With r2SCAN+rVV10, we obtain for ZrAl3(001) deposited on ZnGa2O4(100) a d_min (film–substrate) of 1.83 Å and an interface dipole (ID) of -0.907 eV.